compound	symmetry	case	functional	CBM depth below vacuum [eV]
orthorhombic HgCd₂Te₃	Cmc2₁	(1 0 0) facet, slab thickness = 13.8 Å	rev-vdW-DF2	4.26
PtS2	Pbca	sheet, 3 layers	SCAN+rVV10	3.82